## Zr2IrP (P2_1/m, no. 11), (010) slab, film thickness 5.7 Å
DFT-r2SCAN results
E_surf: 2.0 J/m2

## Cu2HgSnS4 (Pmn21), (110) surface, 10.1 Å film
SevenNet-0 (machine-learned potential) results
E_surf: 0.2 J/m2

## ScZrInGa (P4mm, no. 99), (110) slab, film thickness 4.3 Å
DFT-PBEsol results
E_surf: 1.3 J/m2

## PdZrAs2 (P4/nmm), (101) surface, 14.2 Å film
DFT-r2SCAN results
E_surf: 1.2 J/m2

## CuSnBiTe3 (P2_1/m, no. 11), (010) slab, film thickness 4.2 Å
DFT-PBEsol results
E_surf: 0.3 J/m2

## Y2AuSi2 (P4/mbm, no. 127), (100) slab, film thickness 10.2 Å
PET-OMAD-S (machine-learned potential) results
E_surf: 1.3 J/m2

## V3W2Al (P4/mmm, no. 123), (101) slab, film thickness 11.7 Å
DFT-r2SCAN results
E_surf: 3.2 J/m2

## RuRhPtAl3 (Amm2, no. 38), (010) slab, film thickness 4.2 Å
HSEsol results
remark: doubtful: it includes the strain energy of another functional's geometry
E_surf: 2.5 J/m2